Computed values

PBEsol + Landauer transport gives the (111) interface with fcc Rh below and fcc Al above (bottom-to-top order, ≤2.6% strain, close-packed directions aligned) (remark: the same calculation in r2SCAN missed its lab check; an idealized interface) a resistance–area product (RA) of 0.629 fΩ m², a mean electron reflection probability for incidence from the lower Rh of 60.8 %, a mean probability of electron backscattering into the upper Al for incidence from that side of 44.8 % and a specific Landauer conductance (per unit area) of 0.8397 ×10¹⁵ S/m². PBEsol with spin–orbit coupling + Landauer transport predicts that the Σ25 (430)[001] symmetric tilt grain boundary in fcc Ir (remark: the same calculation in r2SCAN missed its lab check) has a resistance–area product (RA) of 0.433 fΩ m², an average electron reflection coefficient of 45.6 % and a specific Landauer conductance (per unit area) of 1.054 ×10¹⁵ S/m². LAK + Landauer transport predicts that the Σ55 (9-52)[11-2] symmetric tilt grain boundary in bcc Mo (remark: the same calculation in r2SCAN missed its lab check) has a resistance–area product (RA) of 1.06 fΩ m², an average electron reflection coefficient of 55.2 % and a specific Landauer conductance (per unit area) of 0.5196 ×10¹⁵ S/m². PBEsol + Landauer transport gives the fcc Ir(111) / 7 atomic planes of N-terminated WC-type TaN(0001) / fcc Ir(111) junction (stack listed bottom to top, 16:13:16 surface unit cells, maximum strain 1.8%, twist between close-packed rows of successive crystals 14° then 14°, leads twinned) (remark: the same calculation in r2SCAN missed its lab check on sharp joins of pure metals; an idealized interface) a resistance–area product (RA) of 10.8 fΩ m², an average electron reflection coefficient of 95.4 % and a specific Landauer conductance (per unit area) of 0.08820 ×10¹⁵ S/m². r²SCAN + Landauer transport predicts that the Σ19 (32-50) twin boundary in WC-type MoP (remark: this method missed its lab check on pure metals' clean boundaries) has a resistance–area product (RA) of 2.68 fΩ m², an average electron reflection coefficient of 61.7 % and a specific Landauer conductance (per unit area) of 0.2305 ×10¹⁵ S/m². r²SCAN + Landauer transport predicts that the asymmetric 48.9° grain boundary (1 -4 0)/(-10 -2 7) (Σ51) in L12 Al3Li (remark: this method missed its lab check on pure metals' clean boundaries; a form of nearly equal energy has another resistance) has a resistance–area product (RA) of 0.904 fΩ m², a mean electron reflection probability for incidence from the (1 -4 0) grain of 45.3 %, a mean electron reflection probability for incidence from the (-10 -2 7) grain of 45.6 % and a specific Landauer conductance (per unit area) of 0.5028 ×10¹⁵ S/m². r²SCAN + Landauer transport gives the Σ7 (321)[-111] symmetric tilt grain boundary in CsCl-type IrAl (remark: this method missed its lab check on pure metals' clean boundaries; may not be converged) a resistance–area product (RA) of 6.29 fΩ m², an average electron reflection coefficient of 66.2 % and a specific Landauer conductance (per unit area) of 0.1052 ×10¹⁵ S/m². r²SCAN + Landauer transport gives fcc Rh(111) leads across roughly 5 Å of liquid-quenched TaN (mean of 3 small samples, listed from the bottom up, close-packed rows parallel, the two leads aligned) (remark: this method missed its lab check on sharp joins of pure metals; a learned potential made the glass; it has moments that may be an artifact) a resistance–area product (RA) of 3.06 fΩ m². PBEsol + Landauer transport gives the Σ51 (117)[1-10] symmetric tilt grain boundary in rock-salt TiN (remark: the same calculation in r2SCAN missed its lab check on pure metals' clean boundaries) a resistance–area product (RA) of 1.83 fΩ m², an average electron reflection coefficient of 67.9 % and a specific Landauer conductance (per unit area) of 0.3717 ×10¹⁵ S/m². LAK + Landauer transport predicts that the MnP-type NiSi(010) / 12.3 C atoms per nm² / MnP-type NiSi(010) junction (listed from the bottom up, close-packed rows parallel) (remark: the same calculation in r2SCAN missed its lab check on sharp joins of pure metals; an idealized interface; a lower structure may exist) has a resistance–area product (RA) of 2.24 fΩ m², an average electron reflection coefficient of 55.4 % and a specific Landauer conductance (per unit area) of 0.2473 ×10¹⁵ S/m². LAK + Landauer transport predicts that the Σ3 (112)[1-10] symmetric tilt grain boundary in rock-salt HfN (remark: the same calculation in r2SCAN missed its lab check on pure metals' clean boundaries) has a resistance–area product (RA) of 2.21 fΩ m², an average electron reflection coefficient of 71.7 % and a specific Landauer conductance (per unit area) of 0.3250 ×10¹⁵ S/m². r²SCAN + Landauer transport gives the hcp Ru(0001) / Si-terminated fluorite NiSi2(111) junction (lower crystal first, 13:7 ratio of surface cells, max. strain 1.7%, 5° between close-packed directions of adjacent crystals) (remark: this method missed its lab check on sharp joins of pure metals; an idealized interface) a resistance–area product (RA) of 2.69 fΩ m², a mean electron reflection probability for incidence from the lower Ru of 84.1 %, a R̄ for electrons incident from the upper NiSi2 of 57.9 % and a specific Landauer conductance (per unit area) of 0.2644 ×10¹⁵ S/m². r²SCAN + Landauer transport gives the asymmetric 52.2° grain boundary (3 -4 0)/(2 -11 10) (Σ75) in fcc Au (remark: this method missed its lab check; may depend on the cell's size; may not be converged) a resistance–area product (RA) of 0.242 fΩ m², a mean electron reflection probability for incidence from the (3 -4 0) grain of 18.1 %, a mean electron reflection probability for incidence from the (2 -11 10) grain of 17.6 % and a specific Landauer conductance (per unit area) of 0.7386 ×10¹⁵ S/m². LAK + Landauer transport gives the (120) twin in C54-type TiSi2 (cell axes named in order of increasing length, a, b, c) (remark: the same calculation in r2SCAN missed its lab check on pure metals' clean boundaries; a lower structure may exist) a resistance–area product (RA) of 1.98 fΩ m², an average electron reflection coefficient of 55.9 % and a specific Landauer conductance (per unit area) of 0.2818 ×10¹⁵ S/m². LAK + Landauer transport predicts that the asymmetric 50.1° grain boundary (2 -3 0)/(-2 8 -7) (Σ39) in fluorite NiSi2 (remark: the same calculation in r2SCAN missed its lab check on pure metals' clean boundaries; a lower structure may exist; may depend on the cell's size; may not be converged) has a resistance–area product (RA) of 4.25 fΩ m², a mean electron reflection probability for incidence from the (2 -3 0) grain of 68.5 %, a mean electron reflection probability for incidence from the (-2 8 -7) grain of 69.5 % and a specific Landauer conductance (per unit area) of 0.1624 ×10¹⁵ S/m². r²SCAN + Landauer transport predicts that the asymmetric Σ9 [1-10] (552)//(-1-12) tilt boundary in face-centered cubic copper (remark: this method missed its lab check; may depend on the cell's size; the boundary changed form in its last relaxation) has a resistance–area product (RA) of 0.186 fΩ m², a mean electron reflection probability for incidence from the (552) grain of 18.3 %, a mean electron reflection probability for incidence from the (-1-12) grain of 16.6 % and a specific Landauer conductance (per unit area) of 0.9401 ×10¹⁵ S/m². LAK + Landauer transport gives the Al-terminated θ-CuAl2(110) / Si-terminated fluorite NiSi2(111) junction (lower crystal first, 4:7 ratio of surface cells, max. strain 2.5%, 9° between close-packed directions of adjacent crystals) (remark: the same calculation in r2SCAN missed its lab check on sharp joins of pure metals; an idealized interface; may not be converged; a lower structure may exist) a resistance–area product (RA) of 3.37 fΩ m², an avg. electron reflectance as seen from the bottom CuAl2 side of 76.4 %, a R̄ for electrons incident from the upper NiSi2 of 64.9 % and a specific Landauer conductance (per unit area) of 0.2097 ×10¹⁵ S/m². r²SCAN + Landauer transport predicts that fcc Ir(111) leads across roughly 10 Å of liquid-quenched Ti2ON (mean of 3 small samples, listed from the bottom up, close-packed rows parallel, the two leads aligned) (remark: this method missed its lab check on sharp joins of pure metals; a learned potential made the glass) has a resistance–area product (RA) of 6.81 fΩ m². PBEsol + Landauer transport predicts that the asymmetric 48.2° grain boundary (5 -7 1)/(-1 -1 1) (Σ15) in fcc Al (remark: the same calculation in r2SCAN missed its lab check) has a resistance–area product (RA) of 0.313 fΩ m², a mean electron reflection probability for incidence from the (5 -7 1) grain of 31.2 %, a mean electron reflection probability for incidence from the (-1 -1 1) grain of 31.8 % and a specific Landauer conductance (per unit area) of 1.005 ×10¹⁵ S/m². LAK + Landauer transport gives the Σ5 (310)[001] symmetric tilt grain boundary in C11b WSi2 (remark: the same calculation in r2SCAN missed its lab check on pure metals' clean boundaries; sensitive to the cell, as the crystal has few channels) a resistance–area product (RA) of 7.42 fΩ m², an average electron reflection coefficient of 48.7 % and a specific Landauer conductance (per unit area) of 0.06573 ×10¹⁵ S/m². r²SCAN + Landauer transport gives the Σ3 (110) twist grain boundary in rock-salt TaC (remark: this method missed its lab check on pure metals' clean boundaries; may not be converged) a resistance–area product (RA) of 1.50 fΩ m², an average electron reflection coefficient of 61.7 % and a specific Landauer conductance (per unit area) of 0.4123 ×10¹⁵ S/m². PBEsol with spin–orbit coupling + Landauer transport predicts that the interface of fcc Ir(111) with overlying CsCl-type RuAl(110) (bottom-up layer order, 15:8 surface-cell ratio, up to 1.7% applied strain, close-packed rows parallel) (remark: the same calculation in r2SCAN missed its lab check on sharp joins of pure metals; an idealized interface) has a resistance–area product (RA) of 1.08 fΩ m², a mean electron reflection probability for incidence from the lower Ir of 67.5 %, a R̄ for electrons incident from the upper RuAl of 57.0 % and a specific Landauer conductance (per unit area) of 0.5782 ×10¹⁵ S/m². r²SCAN + Landauer transport predicts that the Si-terminated fluorite NiSi2(111) / about 10 Å of melt-quenched TaN / Si-terminated fluorite NiSi2(111) junction (the lowest in energy of 3 small samples, listed from the bottom up, close-packed rows parallel, the two leads twinned) (remark: this method missed its lab check on sharp joins of pure metals; a learned potential made the glass) has a resistance–area product (RA) of 9.45 fΩ m², an average electron reflection coefficient of 84.3 % and a specific Landauer conductance (per unit area) of 0.08915 ×10¹⁵ S/m². LAK + Landauer transport predicts that the asymmetrical 70° grain boundary (10 -6 -4 1)/(8 -6 -2 -9) of hcp Ru (remark: the same calculation in r2SCAN missed its lab check) has a resistance–area product (RA) of 0.765 fΩ m², a mean electron reflection probability for incidence from the (10 -6 -4 1) grain of 51.8 %, a mean electron reflection probability for incidence from the (8 -6 -2 -9) grain of 57.6 % and a specific Landauer conductance (per unit area) of 0.7152 ×10¹⁵ S/m². PBEsol + Landauer transport gives the fcc Ir(111) / 2 atomic planes of bcc Ta(110) / fcc Ir(111) junction (listed from the bottom up, matched at 6:5:6 surface cells, strained by up to 0.9%, each crystal's close-packed rows turned from the last one's by 19° then 19°, the two leads twinned) (remark: the same calculation in r2SCAN missed its lab check on sharp joins of pure metals; an idealized interface) a resistance–area product (RA) of 1.29 fΩ m², an average electron reflection coefficient of 71.1 % and a specific Landauer conductance (per unit area) of 0.5534 ×10¹⁵ S/m². r²SCAN + Landauer transport gives the fcc Cu(111) / 1 atomic plane of rock-salt TiN(001) / fcc Cu(111) junction (stack listed bottom to top, 5:3:5 surface unit cells, maximum strain 2.3%, twist between close-packed rows of successive crystals 14° then 14°, leads aligned) (remark: this method missed its lab check on sharp joins of pure metals; an idealized interface) a resistance–area product (RA) of 0.858 fΩ m², an average electron reflection coefficient of 49.0 % and a specific Landauer conductance (per unit area) of 0.5710 ×10¹⁵ S/m². LAK + Landauer transport predicts that the hcp Ru(0001) / C2/m CuAl(010) junction (lower crystal first, 11:1 ratio of surface cells, max. strain 2.7%, 5° between close-packed directions of adjacent crystals) (remark: the same calculation in r2SCAN missed its lab check on sharp joins of pure metals; an idealized interface; a lower structure may exist) has a resistance–area product (RA) of 3.78 fΩ m², a mean electron reflection probability for incidence from the lower Ru of 88.0 %, a R̄ for electrons incident from the upper CuAl of 67.2 % and a specific Landauer conductance (per unit area) of 0.2053 ×10¹⁵ S/m². PBEsol with spin–orbit coupling + Landauer transport gives the bcc Mo(110) / 7.1 Cl atoms per nm² / bcc W(110) junction (bottom-to-top order, ≤0.3% strain, close-packed directions aligned) (remark: the same calculation in r2SCAN missed its lab check on sharp joins of pure metals; an idealized interface; a lower structure may exist) a resistance–area product (RA) of 1.85 fΩ m², a mean electron reflection probability for incidence from the lower Mo of 71.0 %, a mean probability of electron backscattering into the upper W for incidence from that side of 54.9 % and a specific Landauer conductance (per unit area) of 0.3396 ×10¹⁵ S/m². r²SCAN + Landauer transport gives the MnP-type NiSi(010) / 4 atomic planes of hcp Ti(0001) / MnP-type NiSi(010) junction (listed from the bottom up, matched at 1:4:1 surface cells, strained by up to 3.4%, each crystal's close-packed rows turned from the last one's by 13° then 13°) (remark: this method missed its lab check on sharp joins of pure metals; an idealized interface; a layer is distorted or partly rebuilt) a resistance–area product (RA) of 5.54 fΩ m², an average electron reflection coefficient of 76.4 % and a specific Landauer conductance (per unit area) of 0.1378 ×10¹⁵ S/m². r²SCAN + Landauer transport gives the bcc Mo(110) / 15 atomic planes of O-terminated monoclinic MoO2(010) / bcc Mo(110) junction (layers given from bottom to top, coincidence supercell of 12:3:12 surface cells, strain ≤ 2.8%, close-packed directions rotated by 12° then 12° from one crystal to the next) (remark: this method missed its lab check on sharp joins of pure metals; an idealized interface; a layer is distorted or partly rebuilt) a resistance–area product (RA) of 5.78 fΩ m², an average electron reflection coefficient of 87.1 % and a specific Landauer conductance (per unit area) of 0.1506 ×10¹⁵ S/m². PBEsol with spin–orbit coupling + Landauer transport predicts that the bcc W(110) / Al-terminated θ-CuAl2(110) junction (lower crystal first, 11:4 ratio of surface cells, max. strain 2.3%, 13° between close-packed directions of adjacent crystals) (remark: the same calculation in r2SCAN missed its lab check on sharp joins of pure metals; an idealized interface; may not be converged; a lower structure may exist) has a resistance–area product (RA) of 2.96 fΩ m², a mean electron reflection probability for incidence from the lower W of 67.4 %, a R̄ for electrons incident from the upper CuAl2 of 73.4 % and a specific Landauer conductance (per unit area) of 0.2377 ×10¹⁵ S/m². r²SCAN + Landauer transport predicts that an asymmetric 67° GB with boundary planes (-4 7 -1) and (1 -6 13) in MoSi2 with the C11b structure (remark: this method missed its lab check on pure metals' clean boundaries; a form of nearly equal energy has another resistance; sensitive to the cell, as the crystal has few channels) has a resistance–area product (RA) of 68.2 fΩ m², a mean electron reflection probability for incidence from the (-4 7 -1) grain of 88.4 %, a mean electron reflection probability for incidence from the (1 -6 13) grain of 90.4 % and a specific Landauer conductance (per unit area) of 0.01310 ×10¹⁵ S/m².